First-principles data

r2SCAN meta-GGA run on amorphous InGaZnO₄, Ga atom (bonded to 4 O at 1.84 to 1.88 Å), defect-free, melt-quenched sample 6 (remark: such values missed their lab check; a learned potential made the glass) finished: ⁷¹Ga C_Q = 16.5 MHz, quadrupolar asymmetry parameter ηQ = 0.32